- Mg2GeSiN4 (Pc): PBE directionally averaged hole effective mass (harmonic mean) 1.579 m₀
- ZrTa$_2$C$_3$ (10$\bar{1}$0) surface (P$\bar{3}$m1, no. 164), 5.5 Å film: PBEsol specific surface energy 4.02 J/m2
- MgZnCdO3 (Cm): SevenNet-l3i5 (machine-learned potential) bulk modulus B 111 GPa
- beta-SbO$_2$ (001) surface (C2/c, no. 15), 3.9 Å film: PBEsol average nearest-neighbor distance 1.942 angstrom, geometric slab thickness excluding atomic radii 2.437 angstrom, minimum distance between any two atoms 1.899 angstrom
- Hf$_3$ZrSe$_8$ (C2/m, no. 12), 2D form, 2 layers: HSE06@PBE calculated smallest valence-to-conduction band gap at the same k-point 1.342 eV
- calcite CaCO$_3$, neutral Va$_{Ca}$, 40-atom cell: r2SCAN+rVV10 total magnetic moment per cell 2 μ_B, maximum site-projected spin moment 0.149 μ_B
- AgAl (R-3m), neutral Ag-on-Al antisite, 32-atom cell, Ag-rich: SevenNet-l3i5 (machine-learned potential) defect formation energy -0.26 eV
- YSc$_2$In$_2$N$_5$ (100) surface (C2/m, no. 12), 18.7 Å film: r²SCAN workfunction 5.05 eV
- rutile SnO2 (P42/mnm), (001) surface, 4.8 Å film: PBE electron affinity (EA) 5.66 eV [expt.: SnO2 (P42/mnm): electron affinity = 4.9 eV]
- RuRhAgAl (F$\bar{4}$3m, no. 216), Fe$_{Ru}$, 1 in 8: PBE DOS within ~0.4 eV of E$_F$ 1.079 states/eV per atom, spin polarization around the Fermi energy -9.02 %, total magnetic moment per cell 4.019 μ_B, maximum site-projected spin moment 2.885 μ_B
- Mg$_7$ZnO$_8$ (Cmmm, no. 65), Au$_{Mg}$ (site 3 of 3), 7.14% Au: PBEsol calculated widest DOS gap near the Fermi level E$_F$ 1.020 eV, calculated occupied-unoccupied gap 0.400 eV
- NbSiAs (P4/nmm, no. 129): PBE formation enthalpy -0.60 eV/atom